[phonons alone in PBEsol, at 300 K] Cr3Si-type V3As: electronic mean free path ℓ at T = 300 K = 4.3 nm
[phonons alone in PBEsol, at 300 K] Ba2N in R-3m: electronic mean free path ℓ at T = 300 K = 3.2 nm
[phonons alone in PBEsol, at 300 K] ordered TiGe1.5Si0.5 in Pmma: electronic mean free path ℓ at T = 300 K = 12.2 nm
[phonons alone in PBEsol, at 300 K] Sr3Ni4As4 in C2/m (remark: relaxed again into space group Immm): electronic mean free path ℓ at T = 300 K = 3.0 nm
[phonons alone in r2SCAN, at 300 K] Ti6C3O2 in C2/m: electronic mean free path ℓ at T = 300 K = 8.1 nm, phonon-limited electrical resistivity at 300 K = 29.14 μΩ·cm
[phonons alone in r2SCAN, at 300 K] Nd5Bi4Te in I4/m: electronic mean free path ℓ at T = 300 K = 13.3 nm
[phonons alone in PBEsol, at 300 K] CuAl2-type Zr2Ni: electronic mean free path ℓ at T = 300 K = 2.2 nm
[the Boltzmann equation for a metal (on r2SCAN's electron-phonon coupling, with PBEsol's spin-orbit correction)] Rh5Sn in Cmmm: electronic mean free path ℓ at T = 300 K = 3.1 nm, phonon-limited electrical resistivity at 300 K = 31.45 μΩ·cm, electrical resistivity of a square nanowire 8 nm wide at 300 K (r2SCAN, with any SOC correction) = 32.3 μΩ·cm, electron transport relaxation time τtr at 300 K (Drude model, r2SCAN, incl. any SOC correction) = 8.9 fs, maximum-to-minimum directional resistivity ratio from r2SCAN with any spin-orbit coupling correction = 2.31, ρph(300 K) along the best-conducting direction (r2SCAN, SOC-corrected where applicable) = 24.59 μΩ·cm
[phonons alone in PBEsol, at 300 K] YThN2 in P4/mmm: electronic mean free path ℓ at T = 300 K = 11.6 nm
[phonons alone in PBEsol, at 300 K] Ti2Pd3Pt3 in P63/mmc: electronic mean free path ℓ at T = 300 K = 18.8 nm
[phonons alone in r2SCAN, at 300 K] YRh3P in I4mm: electronic mean free path ℓ at T = 300 K = 7.0 nm, phonon-limited electrical resistivity at 300 K = 26.56 μΩ·cm
[phonons alone in PBEsol, at 300 K] Pd3Se2 in R32: electronic mean free path ℓ at T = 300 K = 10.3 nm
[phonons alone in r2SCAN, at 300 K] Sc2CuSe in Cmcm: electronic mean free path ℓ at T = 300 K = 4.5 nm, phonon-limited electrical resistivity at 300 K = 44.99 μΩ·cm
[phonons alone in PBEsol, at 300 K] hexagonal rhodium monoboride: electronic mean free path ℓ at T = 300 K = 25.3 nm
[the Boltzmann equation for a metal (on r2SCAN's electron-phonon coupling, with PBEsol's spin-orbit correction)] CrB-type tantalum monoboride: electronic mean free path ℓ at T = 300 K = 16.5 nm, phonon-limited electrical resistivity at 300 K = 11.14 μΩ·cm, electrical resistivity of a square nanowire 8 nm wide at 300 K (r2SCAN, with any SOC correction) = 26.0 μΩ·cm, electron transport relaxation time τtr at 300 K (Drude model, r2SCAN, incl. any SOC correction) = 21.0 fs, maximum-to-minimum directional resistivity ratio from r2SCAN with any spin-orbit coupling correction = 1.48, ρph(300 K) along the best-conducting direction (r2SCAN, SOC-corrected where applicable) = 9.93 μΩ·cm; vs experiment: resistivity = 100 μΩ cm (orthorhombic, 298 K)